1. NbRuFeIn (F-43m), +3% biaxial strain in the (001) plane, other dimensions held: LAK calculated band gap 0.44 eV
2. 2H-AgAlO₂, +2.4% shear strain between [11-20] and [1-100]: DFT (PBEsol) calculated band gap 1.50 eV; vs measured: unstrained AgAlO2 (β, cristobalite type): band gap = 2.95 eV
3. InPd₃ (Fm3̄m, no. 225): PBEsol+DMFT largest lasting moment of a d shell in the paramagnet 0.019 μB, largest instantaneous moment of a d shell 0.674 μB, mass enhancement of the quasiparticles 1.036
4. Sr4Ga6O12S (I-43m), +2.25% biaxial strain in the (001) plane: PET-OMat-S (machine-learned potential) volume 19.3 Å³/atom
5. Au₂GeO₄Sr (I222, no. 23): revTPSS calculated smallest direct gap 1.192 eV
6. CLaO (C2/m, no. 12): DFT (PBEsol) volume 16.7 Å³/atom
7. BiGe₂ScTe₅ (P3m1, no. 156), -2% biaxial strain in the (0001) plane: GLLB-SC hole mass (harmonic mean over directions) 0.267 m_e
8. Li2AlH5 (P4/mmm): DFT (PBEsol) hole mass (harmonic mean over directions) 0.745 m_e
9. SiGe5N8 (Pm), +5.4% shear strain between [001] and [010]: DFT-LDA (remark: doubtful) hole mass (harmonic mean over directions) 7.290 m_e
10. CoPt₂Sc₃ (P4/mmm, no. 123), +1.5% biaxial strain in the (001) plane: DFT (PBEsol) (remark: doubtful) net magnetic moment 0.08 μB/atom
11. ErKO₂ (R3̄m, no. 166), +1.6% uniaxial strain along [0001]: r2SCAN meta-GGA calculated band gap 2.75 eV
12. C₂H₆S₂ (P2₁2₁2₁, no. 19), +4.5% shear strain between [100] and [010]: HISS calculated band gap 5.93 eV
13. MnS₄TiV (Cm, no. 8): DFT (PBEsol) net magnetic moment 0.35 μB/atom
14. SnGe3Se2Te2 (R3m): HSE06 hybrid DFT calculated smallest direct gap 0.752 eV
15. β-acetonitrile (C₂H₃N), at 1 GPa: HSE06+D3 calculated band gap 7.95 eV
16. Y2Al3Si2 (C2/m): DFT (PBEsol) density of states within about 0.2 eV of the Fermi level 0.297 states/eV per atom, shear modulus (Hill average) 70.56 GPa, Young's modulus (Hill average) 168.8 GPa, Poisson's ratio (Hill average) 0.196, longitudinal speed of sound in a polycrystal 6.828 km/s, transverse speed of sound in a polycrystal 4.198 km/s
17. CrRh₄ (I4/m, no. 87): PBEsol+SOC density of states within about 0.2 eV of the Fermi level 1.117 states/eV per atom, largest spin moment on one atom 1.989 μB, largest orbital moment on one atom, in size 0.018 μB
18. Sc3UCo6Ge2 (P3m1), +3% biaxial strain in the (0001) plane: r2SCAN meta-GGA volume 14.4 Å³/atom
19. LuCuO3 (Pbcm): DFT (PBEsol) calculated smallest direct gap 0.957 eV
20. As₂Br₂MoW (P3m1, no. 156), +2% biaxial strain in the (0001) plane: r²SCAN+D3(BJ) volume 21.1 Å³/atom
21. NbZrN2 (C2/m): PET-OMat-S (machine-learned potential) lowest optical phonon at the zone centre (negative if imaginary) -63.07 cm⁻¹
22. C₆H₈I₄Hg₂N₂ (P1̄, no. 2): rVV10 volume 17.5 Å³/atom
23. AgMo₄Ru₅ (C2/m, no. 12): r2SCAN meta-GGA volume 14.7 Å³/atom
24. ZrVCu2Ge4 (P4mm): SOGGA formation energy -0.41 eV/atom